Mo4CoNi (R-3m), at 1.5 GPa by DFT (PBE) => density of states within about 0.2 eV of the Fermi level 1.273 states/eV per atom